Within rev-vdW-DF2, a 5-layer stack of BN in Ab Bc Ab Ba Ab stacking (site order: bottom to top, uppercase = anion) (remark: not checked against measurements) is found to have a lattice constant (fixed at the lone layer's) of 2.509 Å, an interlayer binding energy (per interface) of 21.25 meV/Å², an electrostatic potential step (vacuum above minus below) of -4.5 mV and an out-of-plane 2D polarization (positive upward) of -0.040 pC/m.

5-layer MoS2 with AbA BcB AbA BcB AbA stacking (site order: bottom to top, uppercase = anion) was studied in LDA (remark: not checked against measurements), where its lattice constant (fixed at the lone layer's) equals 3.120 Å, its electrostatic potential step (vacuum above minus below) equals 0.0 mV and its out-of-plane 2D polarization (positive upward) equals 0.000 pC/m.